First-principles data

formula	case	functional	remark	result
Al2O3 on In3GaZn2O8 (both amorphous)	In atom (bonded to 5 O at 2.03 to 2.25 Å; 3.2 Å from the defect's centre; 5.1 Å into the amorphous In3GaZn2O8 from the interface) at an O vacancy with added 2 H (charge +4; 2.3 Å into the amorphous In3GaZn2O8 from the interface) in a stack	r2SCAN ΔSCF on HSE06 geometries	atoms' shifts narrowly missed their lab check; one small model of the interface; includes a wider rearrangement of the stack; an unsure alignment; the passivant doesn't stay bonded at the defect; the defect has rebonded away from its first site	core-level In 3d binding-energy shift (relative to the same atom without the defect) 1.15 eV
4H-silicon carbide	Ti–Cl complex (Ti_Si–Cl_C), 4H polytype, charge +2, spin 1/2, on the quasi-cubic site of C and the quasi-cubic site of Si, about Cs symmetry, nucleus: Ti with 4 C at 1.96 to 2.34 Å, 1 Cl at 2.42 Å and 1 Si at 2.62 Å, part of the defect and with the most spin	DD-PBE0 on HSE06 geometries	transition-metal guests' couplings missed their lab check; the orbital term is left out, and may be large	axial ⁴⁷Ti hyperfine coupling b (A∥ = a + 2b) 11.2 MHz
Ir(CH2CHCH2)3 adsorbed on Ir(211) with an O precoverage of 7.7 nm⁻²	periodic surface cell of 1.82 square nanometres	rev-vdW-DF2	-	shortest bond from adsorbate C to surface Ir 2.17 Å; longest Ir-C bond length within the adsorbate 2.29 Å; longest C-C bond length within the adsorbate 1.48 Å
a 3-atom Sb cluster on Rh(111)	unreacted with the surface	r2SCAN+rVV10	this method missed its lab check; the program warned about an electronic state; the slab's magnetism may be an artefact	energy of the heaped or upright form less the flat-lying form 3.22 eV